First-principles data

crystal  space group  method  E_form [eV atom⁻¹]
rhombohedral ordered HgS₀.₂₅Te₀.₇₅  R3m, rhombohedral  PET-OMat-S (machine-learned potential)  -0.12
CaCuMnGe2  I-4m2  HSE06  -0.41